| compound | space group | case | functional | cell length a [Å] | c lattice constant [Å] | average distance from the dopant site to its 4 nearest neighbors [Å] | relative change in volume per atom [%] |
|---|---|---|---|---|---|---|---|
| SnGeSi4 | P3m1, #156 | gallium at the tin position (next to 1 Ge and 3 Si), 1 in 6 | r2SCAN | 3.972 | 19.69 | 2.388 | -1.532 |